Calculated properties

Within transition-state theory on PBEsol with r2SCAN+rVV10's prefactor, one adsorbed gold atom at a step with a triangular microfacet (B type) on the (0001) surface of rhenium (remark: the same calculation in r2SCAN+rVV10 missed its lab check on barriers) is found to have a jump rate per path parallel to the step at its foot, 25 °C of 770 s⁻¹, a jump rate per path parallel to the step at its foot, 100 °C of 53000 s⁻¹, a jump rate per path parallel to the step at its foot, 250 °C of 6.6e+06 s⁻¹ and a jump rate per path parallel to the step at its foot, 400 °C of 9.6e+07 s⁻¹.
one adsorbed titanium atom at a step with a triangular microfacet (B type) on the (111) surface of iridium was studied in transition-state theory on RPBE with r2SCAN+rVV10's prefactor (remark: the same calculation in r2SCAN+rVV10 missed its lab check on barriers), where its jump rate per path parallel to the step at its foot, 25 °C equals 6.2e+06 s⁻¹, its jump rate per path parallel to the step at its foot, 100 °C equals 8e+07 s⁻¹, its jump rate per path parallel to the step at its foot, 250 °C equals 1.5e+09 s⁻¹ and its jump rate per path parallel to the step at its foot, 400 °C equals 7.4e+09 s⁻¹.
an isolated Zr adatom at the A-type step (square microfacet) of Rh(111) was studied in transition-state theory on RPBE with PBEsol's prefactor (remark: the same calculation in r2SCAN+rVV10 missed its lab check on barriers), where its jump rate per path parallel to the step at its foot, 25 °C equals 1.3e+06 s⁻¹, its jump rate per path parallel to the step at its foot, 100 °C equals 2.4e+07 s⁻¹, its jump rate per path parallel to the step at its foot, 250 °C equals 6.7e+08 s⁻¹ and its jump rate per path parallel to the step at its foot, 400 °C equals 4.3e+09 s⁻¹.
Within transition-state theory on r2SCAN+rVV10 with PBEsol's prefactor, a single Cr adatom at a B step (with a triangular microfacet) of Pd(111) (remark: this method missed its lab check on barriers; the adatom is metastable, as it's lower once it enters or rearranges the surface; the slab's magnetism may be an artefact) is found to have a jump rate per path parallel to the step at its foot, 25 °C of 130000 s⁻¹, a jump rate per path parallel to the step at its foot, 100 °C of 3.8e+06 s⁻¹, a jump rate per path parallel to the step at its foot, 250 °C of 1.8e+08 s⁻¹ and a jump rate per path parallel to the step at its foot, 400 °C of 1.5e+09 s⁻¹.